Computed values

| formula | system | functional | remark | result |
|---|---|---|---|---|
| monoclinic Ga2O3 | Te on the O site, O sublattice position coordinated by 3 Ga atoms, mean separation 1.91 Å, total spin magnetization 0 μB (charge state +6), 1 μB (charge state +5), metastable state of the +6 defect | HSE | it has rearranged away from the named sites; the same atoms are lower as another defect; one charge is never the lowest (negative U); an unsure charge correction; such values missed their lab check | free-to-bound emission linewidth at 0 K (electron capture in charge state +6) 0.52 eV |
| Mo substituting for Si at the (011) twin boundary in C54 TiSi2 | 0.88 solute atoms per nm², axes named a < b < c | r²SCAN | - | minimum Mo-Si distance 2.46 angstrom; minimum Mo-Ti distance 2.55 angstrom; Bader partial charge on the Mo solute -0.15 e; expansion normal to the boundary relative to the clean boundary 0.04 angstrom |
| thermal ALD of NiSi on Ni/Si-terminated NiSi(111) from NiCp(NO), then SiCl4, then H2 | doses: 10 Pa for 2 s then 100 Pa for 10 s then 100 Pa for 10 s, with 5 s purges | a mean-field microkinetic model on r²SCAN+rVV10//rev-vdW-DF2 (worse than guessing on published processes) | this model missed its lab check; the model has no sink for the precursor's carbon, so any that stays limits growth; saturation is unsure, as dense layers rebuild the surface; no growth of NiSi, with solid Si3N4 favoured; that may be false, as this functional puts deposition too far uphill; not yet steady | net per-cycle Ni growth at 100 °C 0.00 atoms/nm²; net per-cycle Si growth at 100 °C 0.00 atoms/nm² |
| C2H6 adsorbed on Hf/N-terminated HfN(100) | - | rev-vdW-DF2 | this method missed its lab check on binding energies; the program warned about an electronic state | adsorption free energy in the harmonic approximation at 200 °C and 10 Pa 0.72 eV; adsorption free energy in the harmonic approximation at 300 °C and 10 Pa 0.92 eV; adsorption free energy in the harmonic approximation at 400 °C and 10 Pa 1.11 eV |
| fluorinated (111) surface of bixbyite Y2O3 bearing 3.1 bridging fluorine atoms per square nanometer | etch step HF(g) → F (on 3 Y) + H (on 1 O) (HF splitting its H-F bond, starting over Y and O), 1.94 nm² surface cell | HSE06-D3(BJ)//r²SCAN+rVV10 | not checked against measurements | ΔE (separated reactants → product) -2.31 eV |
| dissociation of an adsorbed C6 chain into 2 adsorbed CCC fragments on the Mo(321) surface | chain-C6: a chain of bare carbon atoms | RPBE//rev-vdW-DF2 | not checked against measurements | reaction energy relative to isolated adsorbed species, without coadsorbate interactions -0.42 eV |
| baddeleyite-type HfO2 | O interstitial paired with Zr on the Hf site, charge 0, at a 3-fold site of O, C1 symmetry, local vibrational mode: the only one, mainly a stretch of O-O | r²SCAN | its lab check passed, but had no case like this | ω_harm 924 1/cm; ω_harm (¹⁶O→¹⁸O at defect O) 898 1/cm; localized-mode frequency in the harmonic approximation with an O at 1.48 Å from the defect's O labeled as ¹⁸O rather than ¹⁶O 898 1/cm |
| gaseous MoCl(CO)3⁺ | triplet, cation of: tricarbonylchloromolybdenum | ωB97X-D3(BJ) | - | distance between Mo and Cl 2.214 angstrom; shortest center-to-ligand Mo-C distance 2.010 angstrom; longest Mo–C distance from the central atom to a ligand 2.203 angstrom; smallest C–Mo–C bond angle 89 degrees; largest C–Mo–C bond angle 92 degrees; minimum bond angle θ(C–Mo–Cl) 102 degrees |